Simulation summary

Within HSE06@PBE, the (11-20) surface of HgZnS2 (space group R3m) (5.9 Å film) is found to have an electron affinity (EA) of 4.02 eV.